{"compound": "gas-phase reaction [Zr(SH)4]2 → 2 Zr(SH)4", "method": "CCSD(T)//PBE0-D3(BJ)", "remark": "not checked against measurements", "ΔH_diss at 298 K [kJ mol⁻¹]": 146.8}
{"compound": "the gas-phase reaction [In(vinyl)Cl2]2 → 2 In(vinyl)Cl2", "method": "PBE0-D3(BJ)", "remark": "not checked against measurements", "ΔH_diss at 298 K [kJ mol⁻¹]": 122.1, "entropy change of the reaction at 298 K and 1 bar [J/(mol K)]": 177}
{"compound": "gas-phase reaction [In(OMe)]2 → 2 In(OMe)", "method": "CCSD(T)//PBE0-D3(BJ)", "remark": "not checked against measurements", "ΔH_diss at 298 K [kJ mol⁻¹]": 160.4}
{"compound": "gas-phase reaction [W(OMe)5]2 → 2 W(OMe)5", "method": "ωB97M-V//PBE0-D3(BJ)", "remark": "not checked against measurements; a ground state's spin is unsure", "ΔH_diss at 298 K [kJ mol⁻¹]": 170.5, "ΔG_rxn at 298 K and 1 bar [kJ mol⁻¹]": 93, "ΔG_rxn at 500 K and 1 bar [kJ mol⁻¹]": 43, "ΔG_rxn at 700 K and 1 bar [kJ mol⁻¹]": -5}